We ran RPBE//rev-vdW-DF2 on the reaction Ru(acac)3* → Ru(CH3C(O)CC(CH3)O)(acac)2* + H* on Al-terminated RuAl(100) precovered with 11.2 H per nm² (1.61 nm² cell, acac: acetylacetonate) (remark: the barrier may be far too high, as the path may not begin at the reactant's lowest pose; any barrier to entering the layer is left out) and found that its transition-state energy referenced to the vapor-phase reactant is 1.47 eV. When the surface reaction cyclo[CH(CH<sub>2</sub>CH<sub>3</sub>)CH<sub>2</sub>CH<sub>2</sub>CH<sub>2</sub>CH<sub>2</sub>](ads) → cyclo[C(CH<sub>2</sub>CH<sub>3</sub>)CH<sub>2</sub>CH<sub>2</sub>CH<sub>2</sub>CH<sub>2</sub>](ads) + H(ads) on Ir(100) is calculated with RPBE//rev-vdW-DF2, the transition-state energy referenced to the vapor-phase reactant is 1.40 eV.